Within ωB97X-D3(BJ), an intermediate of the gas-phase ligand exchange IrCl(CO)3 + Si2H6 → IrH(CO)3 + SiH3SiH2Cl (singlet, whose only reacting bonds are the old Ir-Cl and the new Ir-H) is found to have a r_Ir–Cl (bond cleaved in the reaction) of 2.38 Å, an iridium-chlorine bond order from Mayer analysis for the bond that the reaction breaks of 0.68, a r_Si–H (bond cleaved in the reaction) of 2.65 Å, a silicon-hydrogen bond order from Mayer analysis for the bond that the reaction breaks of 0.09, an Ir-H bond distance (bond that forms during the reaction) of 1.61 Å and a MBO(Ir–H) for the bond formed during the reaction of 0.78.

Within r2SCAN-D4/SMD//B3LYP-D4, the aqueous oxidation of the Si-H bond of Si(SiH3)(NH2)(OH)-H (a cluster model of silicon with nitrogen) by HO2⁻ (stepwise oxidation mechanism, 3 additional explicit waters, etchant concentration 1 mol/L) (remark: this method missed its lab check; the change with temperature is unreliable; probably overstates the barrier, as another protonated group would leave first; B3LYP-D4 and ωB97M-V disagree, so the saddle may be misplaced) is found to have a log10 of the reaction rate per bond in 1/s from the Eyring equation at 80 °C with 1 M etchant of 7.2.